Computed values

| formula | symmetry | theory | result |
|---|---|---|---|
| Sn$_{3}$ZnBa$_{2}$ | #69 | DFT-r2SCAN | colour CIELAB (L*) 74; colour CIELAB (a*) 0.00; colour CIELAB (b*) 4; colour CIELAB (C*) 4 |
| C12H8IN3 | P-1 | r2SCAN+rVV10 | gap slope with pressure 42.7 meV/GPa; calculated gap slope with log volume -0.54 eV; calculated least direct gap slope with log volume -0.59 eV; hydrostatic bulk modulus 12.6 GPa |